Simulation summary

With LDA, we obtain for wurtzite-type GaN with magnesium substituted on 16.7% and titanium on 16.7% of the cation sites ((0001) thin film under +2% biaxial strain, one quasirandom Ga32Mg8Ti8N48 supercell) (remark: not checked against measurements) a thickness coupling coefficient kt² of 9.2 %.
Calculations on an In atom (bonded to 5 O; 3.50 Å from the defect) at an O vacancy (charge +2; the missing O was bonded to 2 In, 1 Ga and 1 Zn; nearest metals In at 2.0 Å, Ga at 2.1 Å, In at 2.6 Å, Zn at 2.8 Å and Zn at 3.2 Å) in non-crystalline In–Ga–Zn oxide with [In]:[Ga]:[Zn] = 3:1:2 with LAK on r²SCAN geometries (remark: such values missed their lab check, which had only other elements; a learned potential made the glass; includes a lasting rearrangement of the glass; the sign means little, as η is near 1) yield a ¹¹⁵In NQCC (C_Q) of -134 MHz.
Calculations on the band of the umbrella of CH3 bonded to Pt (the lower in wavenumber of 2 such; 2 modes per cell) at the reacting site after the step Pt(MeCp)Me3 → C9H15Pt* + H* (Pt(MeCp)Me3 dissociates at a C-H bond of the ring's methyl) on clean Ir(111) (supercell cross-section 1.0 nm²) with r²SCAN+rVV10 (remark: such values missed their lab check in r2SCAN+rVV10; the product may have lower forms) yield an intensity-weighted mean harmonic frequency of 1230 cm⁻¹ and a harmonic frequency with H replaced by D of 944 cm⁻¹.
Calculations on O-site C with added F close to the a-Al2O3/a-InGaZnO4 interface (1.2 Å from interface 1 on the amorphous InGaZnO4 side) with r2SCAN (remark: one site in one model; includes a wider rearrangement of the stack; an unsure charge correction; its depth differs with its charge; not checked against measurements) yield a binding energy of F relative to interstitial F at 6.3 Å into the amorphous InGaZnO4, positive for bound, E_F at the a-InGaZnO4 VBM of 1.11 eV, a binding energy of F relative to interstitial F at 6.3 Å into the amorphous InGaZnO4, positive for bound, E_F at the a-InGaZnO4 midgap of 1.11 eV and a F binding energy relative to interstitial F 6.3 Å into a-InGaZnO4, positive if bound, E_F at the CBM of a-InGaZnO4 of 1.11 eV.
With a mean-field microkinetic model on r²SCAN+rVV10//rev-vdW-DF2 (worse than guessing on published processes), we obtain for thermal ALD of W on W(110) from WCl6, then Zn(C2H5)2 (doses: 10 Pa for 2 s then 100 Pa for 10 s, with 5 s purges) (remark: this model missed its lab check; no growth of W, with solid C favoured; that may be false, as this functional puts deposition too far uphill) a net growth per cycle (GPC) of W at 100 °C of 0.00 atoms/nm², a net growth per cycle (GPC) of W at 300 °C of 0.00 atoms/nm² and a net growth per cycle (GPC) of W at 400 °C of 0.00 atoms/nm².
Calculations on CuI* decomposition into Cu* + I* on aluminum-terminated θ-CuAl2(001) with 21.9 Cu per nm² already adsorbed (cell cross-section 1.46 nm^2) with harmonic transition-state theory on optB88-vdW//rev-vdW-DF2 (remark: the same calculation in rev-vdW-DF2 missed its lab check on clean surfaces' barriers; the layer has a lower arrangement that the search missed; the barrier may be far too high, as the path may not begin at the reactant's lowest pose; the surface itself rearranges; counts from the reactant's rearranged layer; the top may be too high, as its layer is in a higher form than the reactant's; the layer is metastable) yield a log10 of the reactive sticking probability at 300 °C of 0.0.
Calculations on an O atom (bonded to 3 In and 1 Ga; 3.12 Å from the defect) at an O vacancy holding one H (charge +1; as H on metal; the missing O was bonded to 2 In and 2 Zn; nearest metals Zn at 1.7 Å, Zn at 1.8 Å, In at 2.5 Å, In at 2.7 Å and Zn at 3.6 Å) in non-crystalline In–Ga–Zn oxide with [In]:[Ga]:[Zn] = 3:1:1 with HSE06 on r²SCAN geometries (remark: such values missed their lab check; a learned potential made the glass) yield a C_Q(¹⁷O) of 4.64 MHz.
Calculations on a Zn atom (bonded to 4 O; 3.49 Å from the defect) at an O vacancy (charge +2; the missing O was bonded to 1 Ga and 2 Zn; nearest metals Zn at 1.8 Å, Zn at 1.8 Å, Ga at 2.9 Å, Zn at 3.1 Å and Zn at 3.5 Å) in amorphous gallium zinc oxide with an atomic Ga:Zn ratio of 1:5 with r2SCAN (remark: such values missed their lab check; a learned potential made the glass) yield a ⁶⁷Zn C_Q of 21.8 MHz and an EFG asymmetry parameter η of 0.74.